MgPt$_2$Ga$_2$ [Pmmn] was studied in DFT-r2SCAN, where its bulk modulus equals 134 GPa. LaGe [Cmcm] was studied in DFT-r2SCAN, where its shear modulus equals 36 GPa and its Young's modulus equals 91 GPa.